Crystal & Space group & Case & Theory & Remark & Result \\
\hline
tetragonal ZrO2 & - & Nb at the Zr position, 25% Nb-doped, under -0.5% (001) epitaxial strain & PBE & - & total magnetic moment per cell 1 μB; largest local magnetic moment (spin contribution) 0.708 μB \\
K3Li3PAs & R3m & Sn at the As position, substitution level 1/4 & r²SCAN & - & total magnetic moment per cell 1 μB; largest local magnetic moment (spin contribution) 0.385 μB \\
PtTe2 & - & P at the Te position in a sheet, dopant: P, 12.5% & PW91 & doubtful & total magnetic moment per cell 0.109 μB; largest local magnetic moment (spin contribution) 0.015 μB \\
sodalite-type MgO & - & Au at the Mg position, substitution level 1/12 & PBE & - & total magnetic moment per cell 1 μB; largest local magnetic moment (spin contribution) 0.321 μB \\
GeHfO4 & P6_3mc & As at the O position (site 1 of 2), substitution level 1/24 & PBEsol & - & total magnetic moment per cell 1 μB; largest local magnetic moment (spin contribution) 0.325 μB \\
TiO2 & Pnma & Er at the Ti position, substitution level 1/8 & PBEsol & - & total magnetic moment per cell 4 μB; largest local magnetic moment (spin contribution) 3.074 μB \\
HfSnO4 & Cmmm & Al at the Sn position, +1.6% biaxial strain in the (100) plane ({110} in the parent tetragonal cell), 1/4 doping & revPBE & doubtful & total magnetic moment per cell 0.183 μB; largest local magnetic moment (spin contribution) 0.024 μB \\
alpha-Si3N4 & P31c & neutral N vacancy (site 1 of 4), 28-atom cell & PBE+D3(BJ) & - & total magnetic moment per cell 0.999 μB; largest local magnetic moment (spin contribution) 0.203 μB \\
LaAlO3 & Imma & Zn at the Al position, dopant: Zn, 12.5% & r²SCAN & - & total magnetic moment per cell 1 μB; largest local magnetic moment (spin contribution) 0.114 μB \\
InAlN2 & I-42d & neutral missing N atom, 32-site supercell & PBEsol & doubtful & total magnetic moment per cell 0.079 μB; largest local magnetic moment (spin contribution) 0.009 μB \\
MgZn7O8 & Amm2 & Ag substituting for Zn (site 3 of 4), 1 in 14 & revPBE & - & total magnetic moment per cell 1 μB; largest local magnetic moment (spin contribution) 0.286 μB \\
GeSe2 & I-42d & Cl at the Se position, substitution level 1/16 & TASK & - & total magnetic moment per cell 1 μB; largest local magnetic moment (spin contribution) 0.107 μB \\
cubic RuTe2 & - & neutral missing Ru atom, 24-site supercell & optB86b-vdW & - & total magnetic moment per cell 0.001 μB; largest local magnetic moment (spin contribution) 0.000 μB \\
GaAl2BAs4 & Pm & neutral missing As atom (site 4 of 4), 32-site supercell & r²SCAN & - & total magnetic moment per cell 1 μB; largest local magnetic moment (spin contribution) 0.181 μB \\
SiO2 & C2 & N at the O position (site 5 of 5), dopant: N, 4.17% & r²SCAN & - & total magnetic moment per cell 1 μB \\
In4Se3S & P3m1 & Si substituting for In (site 3 of 4), 1 in 16 & PBE+D3(BJ) & doubtful: the moment doesn't fit the electron count, so bands are partly filled on this k-mesh & total magnetic moment per cell 0.781 μB; largest local magnetic moment (spin contribution) 0.051 μB \\
Ge3Si3N8 & R3 & Sb at the Ge position, substitution level 1/6 & LDA & doubtful & total magnetic moment per cell 0.185 μB; largest local magnetic moment (spin contribution) 0.035 μB \\
Zr3Ge3N8 & R3 & neutral missing N atom (next to 3 Ge), 28-site supercell & PBE & doubtful & total magnetic moment per cell 0.097 μB; largest local magnetic moment (spin contribution) 0.004 μB \\
InAlSb2 & P3m1 & Se substituting for Sb (site 5 of 6), 1 in 18 & PBEsol & doubtful & total magnetic moment per cell 0.345 μB; largest local magnetic moment (spin contribution) 0.018 μB \\
VNiSi & F-43m & neutral native Ni interstitial, 24-site supercell & PBEsol & - & total magnetic moment per cell 6.166 μB; largest local magnetic moment (spin contribution) 0.747 μB \\
Bi2Sb2S3Te3 & - & Br at the S position (next to 3 Sb) in a sheet, substitution level 1/6 & HSE06 & doubtful & total magnetic moment per cell 0.000 μB; largest local magnetic moment (spin contribution) 0.000 μB \\
Cd5ZnSeTe5 & P3m1 & Sb at the Te position (site 4 of 5), substitution level 1/15 & r²SCAN & doubtful: the moment doesn't fit the electron count, so bands are partly filled on this k-mesh & total magnetic moment per cell 0.556 μB; largest local magnetic moment (spin contribution) 0.110 μB \\
MnS & R-3m & neutral missing Mn atom, 28-site supercell & r2SCAN+rVV10 & doubtful: the moment doesn't fit the electron count, so bands are partly filled on this k-mesh & total magnetic moment per cell 3.249 μB; largest local magnetic moment (spin contribution) 4.277 μB \\
pyrophanite (MnTiO3) & - & In at the Ti position, substitution level 1/8 & PBEsol & - & total magnetic moment per cell 0.999 μB; largest local magnetic moment (spin contribution) 4.226 μB \\
WMoSe4 & P-6m2 & N at the Se position (next to 3 W), substitution level 1/16 & LDA & doubtful & total magnetic moment per cell 0.000 μB; largest local magnetic moment (spin contribution) 0.000 μB \\
Mg2CdZnO4 & Pm & neutral missing Mg atom (site 2 of 2), 32-atom supercell, +0.8% in-plane biaxial strain, (001)-oriented in the ordered crystal's frame & PBEsol & - & total magnetic moment per cell 1.968 μB; largest local magnetic moment (spin contribution) 0.302 μB \\
Zn2SiO4-II & - & Ga at the Si position, substitution level 1/4 & PBE & - & total magnetic moment per cell 0.999 μB; largest local magnetic moment (spin contribution) 0.116 μB \\
H2CdO2 & P-3m1 & Ag at the Cd position, dopant: Ag, 16.7% & LDA & - & total magnetic moment per cell 1 μB; largest local magnetic moment (spin contribution) 0.411 μB \\
Y3ScO6 & P3m1 & F at the O position (next to 4 Y), substitution level 1/18 & HSEsol & doubtful & total magnetic moment per cell 0.000 μB; largest local magnetic moment (spin contribution) 0.000 μB \\
Na4BaS2I2 & P4/mmm & Te substituting for I (4-fold site), 25% Te & PBEsol & - & total magnetic moment per cell 0.947 μB; largest local magnetic moment (spin contribution) 0.210 μB \\
cubic Li3Sb & - & neutral missing Li atom (next to 8 Li), 32-site supercell & PBE0 & doubtful & total magnetic moment per cell 0.247 μB; largest local magnetic moment (spin contribution) 0.017 μB \\
Al6As2PSb3 & P31m & neutral antisite P on the Al sublattice (next to 1 As and 3 Sb), 36-site supercell & LDA & doubtful & total magnetic moment per cell 0.000 μB \\